At the r2SCAN ΔSCF level, a Ga atom (with a share of the trapped electrons; neighbours O at 1.83, 1.83 and 2.00 Å; nearest metal Ga at 2.42 Å; 1.48 Å from the defect) at an O vacancy with one H 3.6 Å away (charge -1; as H on metal; the missing O was bonded to 2 Ga and 1 Zn; the metals nearest to the vacant site are Ga at 1.5 Å, Ga at 1.6 Å, Zn at 2.1 Å, Ga at 3.2 Å and Ga at 3.2 Å) in amorphous GaZnO_x (Ga/Zn = 2/1) (remark: not checked against measurements; a learned potential made the glass; metals trap two of the electrons; includes a lasting rearrangement of the glass; without the cell's charged background, about 0.2 eV higher per unit of positive charge) shows a core-level Ga 2p binding-energy shift (relative to its element's mean in the defect-free film) of -0.82 eV.

At the r2SCAN ΔSCF level, a Ga atom (neighbours O at 1.81, 1.85, 1.88 and 1.92 Å; nearest metal Ga at 2.99 Å; 1.99 Å from the defect) at an O vacancy (charge +2; the missing O was bonded to 3 Ga; nearest metals Ga at 2.0 Å, Ga at 2.2 Å, Ga at 2.6 Å, Ga at 3.1 Å and Ga at 3.4 Å) in glassy Ga2O3 (remark: not checked against measurements; a learned potential made the glass; without the cell's charged background, about 0.2 eV higher per unit of positive charge) shows a core-level Ga 2p binding-energy shift (relative to its element's mean in the defect-free film) of 0.62 eV.

According to HSE06 ΔSCF on r2SCAN geometries, a Ga atom (with a share of the trapped electrons; neighbours O at 1.79, 1.91 and 2.03 Å; nearest metal Ga at 2.43 Å; 1.8 Å from the defect) at an O vacancy (charge 0; the missing O was bonded to 1 In and 2 Ga; nearest metals Ga at 1.3 Å, Ga at 1.8 Å, In at 2.4 Å, Ga at 3.3 Å and Ga at 3.6 Å) in amorphous InGaO_x (In/Ga = 1/5) (remark: not checked against measurements; a learned potential made the glass) has a core-level Ga 2p binding-energy shift (relative to its element's mean in the defect-free film) of -1.15 eV.

At the HSE06 ΔSCF on r2SCAN geometries level, a Ga atom (neighbours O at 1.80, 1.83, 1.89 and 1.91 Å; nearest metal Ga at 3.01 Å) in amorphous In-Ga-Zn-O (In:Ga:Zn = 1:4:1) (defect-free, melt-quenched sample 6) (remark: not checked against measurements; a learned potential made the glass) shows a core-level Ga 2p binding-energy shift (relative to its element's mean in the defect-free film) of 0.22 eV.